{"compound": "Ge6Ta5V5", "space_group": "Amm2", "method": "DFT (r2SCAN)", "volume [Å³/atom]": 15.1}
{"compound": "ordered Cs0.5Li0.5LaSe2", "space_group": "Cmcm", "method": "r2SCAN+rVV10 shifted to the HSE06 gap", "theoretical onset above band gap [eV]": 0.47, "onset of direct absorption at 10 per μm [eV]": 3.22, "direct absorption at 589 nm [per μm]": 0.00, "efficiency of an ideal solar cell 0.5 μm thick by direct absorption [%]": 5.4}